Simulation summary

Calculations on the Cd2SeTe (11-20) surface (space group P3m1, no. 156) (6.7 Å film) with DFT (PBEsol) yield a surface formation energy of 0.26 J/m².

With DFT (r2SCAN), we obtain for a neutral Sn vacancy (site 1 of 2) in Sn2GeSi5 (space group R3m) (32-atom cell) a mean radial displacement of the defect's first coordination shell (positive outward) of -0.814 Å and a maximum atomic displacement in the host lattice of 2.814 Å.

Calculations on ReAg2Cl6 (space group R-3) with r2SCAN+rVV10 yield a highest spin magnetic moment among all atomic sites of 2.447 Bohr magnetons.

Calculations on neutral V(S) (site 2 of 3) in Nb2S3Se (space group P3m1, no. 156) (24-atom cell) with PBE+D3(BJ) yield a mean radial displacement of the defect's first coordination shell (positive outward) of 0.173 Å and a maximum atomic displacement in the host lattice of 0.316 Å.

With rSCAN, we obtain for TiTaSi4 (space group F222, no. 22) a density of states N(E) averaged over approximately E_F ± 0.2 eV of 0.247 states/eV per atom.

Calculations on Zn(Cu) in delafossite YCuO2 (space group R-3m, no. 166) (1 in 7) with DFT (PBE) yield a net spin magnetization integrated over the cell of 0.925 Bohr magnetons and a highest spin magnetic moment among all atomic sites of 0.159 Bohr magnetons.

With DFT (PBEsol), we obtain for Ga6P3SbAs2 (space group Pm, no. 6) an incompressibility of 72 GPa.

Calculations on the SnSiO4 (110) surface (space group I41/amd, no. 141) (9.3 Å film) with HSE06@PBE yield an ionization potential (IP) of 9.25 eV.

With DFT (PBE), we obtain for the HfWTe8 (100) surface (space group P422, no. 89) (6.6 Å film) an average nearest-neighbour interatomic distance of 2.848 Å, a film thickness measured between the outermost atomic centers of 4.362 Å and a minimum nearest-neighbour distance of 2.826 Å.

Calculations on Ru2CoNiAl2 (space group P2/m, no. 10) with DFT (PBE) yield a calculated VBM–CBM gap of 0.00 eV.

With PET-OMAD-S (machine-learned potential), we obtain for neutral V(Te) (6-fold site) in In3Te4 (space group R-3m, no. 166) (28-atom cell, Te-rich) (remark: doubtful: it includes the strain energy of another functional's geometry) an E_form of 1.35 eV.

With PBE+D3(BJ), we obtain for a freestanding sheet of Sb2S3 (space group C2/m, no. 12) (1 layer) a cleavage energy E_cl of 0.31 J/m².

Calculations on neutral V(Al) (4-fold site) in Al3S4 (space group Fd-3m, no. 227) (56-atom cell, Al-rich) with PET-MAD-S 1.6 (machine-learned potential) yield an E_form of -3.80 eV.

Calculations on neutral V(Se) (site 2 of 4) in a sheet of TaNbWSe4S2 (27-atom cell) with DFT (PBEsol) yield a thickness between the outermost atoms of 3.573 Å, a mean radial displacement of the defect's first coordination shell (positive outward) of 0.137 Å and a maximum atomic displacement in the host lattice of 0.337 Å.

With MACE-MPA-0 (machine-learned potential), we obtain for ilmenite MgSnO3 an incompressibility of 147 GPa.

Calculations on the (10-11) surface plane of sapphire (Al2O3) (4.0 Å film) with HSE06@PBE yield a calculated VBM–CBM gap of 5.16 eV. In experiments on bulk Al2O3 (α, R-3c), the band gap is 8.7 eV (single crystal).